First-principles data

* intermetallic Mo4CrW5Co2 [C2/m]: PET-OMat-S (machine-learned potential) min. optical phonon freq. at Γ (imag. as negative) 50.73 cm^-1
* C10H4Cl5NO2S [P-1], uniaxial strain ε = -1% along [001]: rVV10 min. optical phonon freq. at Γ (imag. as negative) 35.72 cm^-1
* indium titanium copper oxide (In3TiCu2O6) [C2/m]: MACE-MPA-0 (machine-learned potential) min. optical phonon freq. at Γ (imag. as negative) -95.96 cm^-1
* intermetallic Fe2PtCoNi4 [P4/mmm]: DFT-LDA min. optical phonon freq. at Γ (imag. as negative) 125.3 cm^-1